Computed values

r²SCAN gives the (100) surface of Cs2AsF5 (I4mm) (13.2 Å film) a mean NN distance of 2.191 angstrom, a separation of the film's two opposite outermost atomic planes of 12.45 angstrom and a shortest interatomic contact of 1.783 angstrom.
HSE06 predicts that the (001) surface plane of BaTiO3 (C2/c, No. 15) (8.9 Å film) has a mean NN distance of 1.941 angstrom, a separation of the film's two opposite outermost atomic planes of 7.985 angstrom and a shortest interatomic contact of 1.729 angstrom.
r²SCAN predicts that the (110) surface plane of MoRu3Al2 (P4/mmm, No. 123) (8.4 Å film) has a mean NN distance of 2.551 angstrom, a separation of the film's two opposite outermost atomic planes of 6.596 angstrom and a shortest interatomic contact of 2.461 angstrom.
r²SCAN gives the (11-20) surface of CuInO3 (R3m) (8.5 Å film) a mean NN distance of 1.895 angstrom, a separation of the film's two opposite outermost atomic planes of 6.974 angstrom and a shortest interatomic contact of 1.802 angstrom.
r²SCAN predicts that the (001) surface plane of TiVSn (I4/mmm, No. 139) (14.3 Å film) has a mean NN distance of 2.726 angstrom, a separation of the film's two opposite outermost atomic planes of 11.44 angstrom and a shortest interatomic contact of 2.720 angstrom.
r²SCAN gives the (110) surface plane of Hf2Au3 (I4/mmm, No. 139) (9.8 Å film) a mean NN distance of 2.786 angstrom, a separation of the film's two opposite outermost atomic planes of 7.759 angstrom and a shortest interatomic contact of 2.742 angstrom.
HSE06 predicts that the (010) surface plane of Na2CrF4 (P21/c, No. 14) (18.7 Å film) has a mean NN distance of 2.059 angstrom, a separation of the film's two opposite outermost atomic planes of 17.72 angstrom and a shortest interatomic contact of 1.974 angstrom.
r²SCAN gives the (10-10) surface plane of Ba3FeSb2O6 (P-3m1, No. 164) (15.0 Å film) (remark: not the ground state) a mean NN distance of 2.179 angstrom, a separation of the film's two opposite outermost atomic planes of 13.90 angstrom and a shortest interatomic contact of 1.830 angstrom.
HSE06 gives the (100) surface plane of CsCuSe (Cmcm, No. 63) (8.2 Å film) a mean NN distance of 2.647 angstrom, a separation of the film's two opposite outermost atomic planes of 5.774 angstrom and a shortest interatomic contact of 2.279 angstrom.
r²SCAN predicts that the (010) surface plane of B3NPAs (Cm, No. 8) (8.9 Å film) has a mean NN distance of 1.710 angstrom, a separation of the film's two opposite outermost atomic planes of 7.990 angstrom and a shortest interatomic contact of 1.434 angstrom.
r²SCAN predicts that the (100) surface plane of Ga8Al3 (C2/m, No. 12) (4.3 Å film) has a mean NN distance of 2.771 angstrom, a separation of the film's two opposite outermost atomic planes of 3.364 angstrom and a shortest interatomic contact of 2.707 angstrom.
r²SCAN gives the (100) surface plane of mixed-valence perovskite CsAuBr3 (11.5 Å film) a mean NN distance of 2.732 angstrom, a separation of the film's two opposite outermost atomic planes of 11.23 angstrom and a shortest interatomic contact of 2.413 angstrom.